Calculations on a surface Ir atom (bonded to 9 Ir, and to Ti and I of the adsorbate; 0.1 Å above the adsorbate-free surface's top heavy atom; one of 3 alike) beside intact adsorbed TiI4 on adsorbate-free Ir (111) facet (coverage 0.98 × 10¹⁴ cm⁻²) with PBEsol ΔSCF on r2SCAN+rVV10 geometries (remark: its lab check passed, but had no case like this; partly dissociated, with a bond stretched by over 18%; at best metastable, as a reacted form is lower) yield a core-level Ir 4f7/2 binding energy (from the Fermi level, calibrated to one measured line) of 60.50 eV and a core-level Ir 4f7/2 binding-energy shift (relative to the substrate's own line) of -0.31 eV.

With one-shot HSE06 on r2SCAN+rVV10 orbitals and geometries, we obtain for an unsupported 6-cation-layer HfO2 (-111) slab cleaved from the monoclinic P21/c phase (2 H2O per side, doping 2 La_Hf and 1 V_O per 44 Å² cell, dopants in the cation layer under the surface one) (remark: the same calculation in r2SCAN+rVV10 missed its lab check) a segregation energy from the film's middle (negative if favorable) of -0.227 eV per La.